Computed values

the reaction C6H6* → CHCHCHCHCHCH* on W(110) was studied in r2SCAN+rVV10//rev-vdW-DF2 (remark: the same calculation in rev-vdW-DF2 missed its lab check), where its activation barrier from the adsorbed reactant equals 0.99 eV and its energy of the transition state relative to the gas-phase reactant equals -1.96 eV.
the reaction Mo((CH3)3CN)2(N(CH3)2)2* → Mo((CH3)3CN)2(CH3NCH2)(N(CH3)2)* + H* on Mo(110) precovered with 9.1 NH per nm² (1.75 nm² cell) was studied in RPBE//rev-vdW-DF2 (remark: it may split as it lands; the layer rearranges into a higher form than its reference, and a lower one may exist; the reactant is unbound in this method, so this means little), where its activation barrier from the adsorbed reactant equals 4.37 eV.
Within r2SCAN+rVV10//rev-vdW-DF2, Al–Cl bond cleavage in Al(N(CH3)2)3Cl* to give Al(N(CH3)2)3* and Cl* on the Al-terminated (110) surface of Al3Ti (remark: the same calculation in rev-vdW-DF2 missed its lab check) is found to have an activation barrier from the adsorbed reactant of 0.88 eV.
Within rev-vdW-DF2, splitting of chemisorbed SiBr2 into adsorbed SiBr and a bromine adatom on Si-terminated MoSi2(112) with the tetragonal structure (remark: this method missed its lab check) is found to have an activation barrier from the adsorbed reactant of 0.15 eV and an energy of the transition state relative to the gas-phase reactant of -2.06 eV.